PBEsol run on HgZn3Se2Te2 [No. 156] finished: lowest optical phonon at the zone centre (negative if imaginary) = 20.64 cm⁻¹
r2SCAN run on K2GeCl6 [I4/m], +3% shear strain between [100] and [001] finished: lowest optical phonon at the zone centre (negative if imaginary) = 24.98 cm⁻¹, mean electronic relative permittivity = 2.830, long-wavelength refractive index (mean over directions) = 1.682
PBEsol run on Cu2HgSnSeTe3 [Cm] finished: lowest optical phonon at the zone centre (negative if imaginary) = 35.16 cm⁻¹
PBEsol run on K2CaCdBi2 [No. 115] finished: lowest optical phonon at the zone centre (negative if imaginary) = 54.96 cm⁻¹, mean lattice thermal conductivity at 300 K = 1.141 W/(m K), lattice thermal conductivity across the c axis at 300 K = 1.398 W/(m K), lattice thermal conductivity along the c axis at 300 K = 0.626 W/(m K), mean lattice thermal conductivity at 300 K with a single isotope of each element = 1.145 W/(m K)